DFT results

formula & space group & system & method & remark & result \\
\hline
CH adsorbed on CN-precovered Ru(0001) with 3.9 CN per nm² & - & 1.02 nm² cell & rev-vdW-DF2 & this method missed its lab check on clean surfaces & ΔE_form (ref. CH4(g) and H2(g)) 0.70 eV; change in adsorbate binding energy from the clean surface (positive = weakened, negative = strengthened) 0.27 eV \\
calcium zinc germanide (CaZn2Ge2) & I4/mmm & r2SCAN structure & r2SCAN with spin–orbit coupling + Boltzmann transport with a constant relaxation time & the same calculation in r2SCAN missed its lab check on Hall coefficients for a constant mean free path; a component's sign depends on the scattering that is assumed & ordinary R_H (B ∥ a, B → 0, 295 K) 6.35 ×10⁻¹⁰ m³/C; ordinary part of the weak-field Hall coefficient at 295 K for H//c (R_H < 0 if electron-like) 2.14 ×10⁻¹⁰ m³/C; direction-averaged initial slope dρ_H/dB of the ordinary Hall resistivity at 295 K (negative if electron-like) 4.95 ×10⁻¹⁰ m³/C \\
alpha-quartz O2Si & P3_221 & Zn(Si), charge -1, spin 1/2, about C2 symmetry, nucleus: O with 1 Si at 1.59 Å and 1 Zn at 1.86 Å, with the most spin, mean of 4 alike & DD-PBE0 on HSE06 geometries & the sign means little, as η is near 1 & ¹⁷O quadrupolar coupling constant C_Q 4.70 MHz \\
Ir & Fm-3m & H(i), another low site, H next to 4 Ir, 1.67 Å from the nearest ideal Ir site & PBEsol on rescaled r2SCAN geometries & not checked against measurements & relative energy E_rel with respect to the site most favoured by r2SCAN (H with 6 neighbouring Ir, no zero-point correction) 0.32 eV \\
missing oxygen atom in amorphous In-Ga-Zn oxide with In, Ga and Zn in the atomic ratio 3:1:2 & - & Fermi level at the conduction band minimum, against ½O2 & r²SCAN & a learned potential made the glass; not checked against measurements & standard deviation over samples of the formation energy at the most stable site, charge +2 0.25 eV; standard deviation over samples of the formation energy at the most stable site, charge 0 0.25 eV \\
amorphous oxide with a metal composition of In:Ga:Zn = 4:2:3 & - & O atom (bonded to 2 In and 2 Zn; 3.24 Å from the defect) at an O vacancy holding one H (charge +1; as H on metal; the missing O was bonded to 3 In and 1 Zn; nearest metals In at 2.1 Å, In at 2.3 Å, Zn at 2.4 Å, In at 2.7 Å and Zn at 3.1 Å) & HSE06 on r2SCAN geometries & such values missed their lab check; a learned potential made the glass & ¹⁷O NMR quadrupolar coupling parameter C_Q 2.56 MHz \\
amorphous oxide with a metal composition of In:Ga:Zn = 2:3:1 & - & H atom (neighbours In at 1.98 Å (which has 5 O), In at 2.00 Å (5 O); nearest O at 2.46 and 2.60 Å) at an O vacancy holding one H (charge 0; as H on metal; the missing O was bonded to 1 In and 2 Ga; nearest metals Ga at 1.8 Å, Ga at 1.9 Å, In at 2.2 Å, Ga at 3.5 Å and Ga at 3.8 Å) & r²SCAN & a learned potential made the glass; this form is never the stable one in HSE06 & s-projected atomic spin population (PAW sphere) 0.020 electrons \\
adsorbed Nb atom on the Si termination of C40 NbSi2(10-11) & - & top atoms shifted to the lowest form found in the cut's own cell & GGA-PBEsol & the same calculation in r2SCAN missed its lab check on pure metals' adatoms; its lowest form is Nb on Si's site plus Si adatom; a lower path may exist; this form of the face wouldn't be stable in equilibrium & migration barrier along [010] 1.44 eV; ΔE_f + ΔE_m for diffusive transport along [010], stoichiometric crystal at 300 °C 2.49 eV; barrier height for diffusion in the [010] direction (lowest metastable state on the path taken as zero) 1.38 eV; transition-state energy relative to the unreconstructed defect for migration along [010] 1.25 eV; migration barrier perpendicular to [010] 1.88 eV; activation energy for diffusion perpendicular to [010] (formation + migration), stoichiometric crystal at 300 °C 2.93 eV \\